Task: estimate the r2SCAN+rVV10 result for RbPu3I8 (R-3m, rhombohedral).
Answer: atomic volume 45.3 Å^3/atom

Q: What does r2SCAN+rVV10 give for C16H11BrO2 (P-1, triclinic)?
A: The me* (DOS) is 4.4 m_0, the effective density of states at the conduction band edge at room temperature is 2.3e+20 cm^-3, the energy offset of the second conduction band from the first is 0.11 eV, the effective mass (holes) is 4.5 m_0, the density of states effective mass of holes is 4.7 m_0 and the effective density of states in the valence band at room temperature is 2.5e+20 cm^-3.

Task: estimate the DFT-r2SCAN result for YRh6Ga5 (Cmmm, orthorhombic).
Answer: second-order elastic constant C44 71.1 GPa, second-order elastic constant C55 74.6 GPa and second-order elastic constant C66 82.7 GPa

Q: What does r2SCAN+U give for SrCoTeO5 (C2/c, monoclinic)?
A: The atomic volume is 13.6 Å^3/atom.